| compound | symmetry | theory | result |
|---|---|---|---|
| Nb2IrPd | P4/mmm | r²SCAN | nearest neighbours (Nb–Ir) 2.82 Å; nearest neighbours (Nb–Pd) 2.82 Å |
| CrFe5Pt6 | Cmmm | r²SCAN | magnetisation 1.00 T; spin polarisation at Fermi level -56 % |
| Ba4Pt2Au5 | P2/m | r²SCAN | unscreened plasma energy of free electrons 2.71 eV; least unscreened plasma energy over polarisations 2.26 eV; sunlight absorbed by an opaque piece 57 %; daylight through a 10 nm film 42 %; width of hyperbolic range 0.00 eV; mean interband ε2 from 800 to 2500 nm 17 |
| C18H16N14O2Zn | P-1 | r²SCAN+rVV10 | quadrupole coupling size (O) 8.27 MHz; highest NQR line (O) 2.31 MHz |